r2SCAN gives Pt (platinum) [Fm3̄m] a 300 K electron mean free path of 5.087 nm. PBEsol gives AlB2-type lutetium diboride a 300 K electron mean free path of 11.73 nm.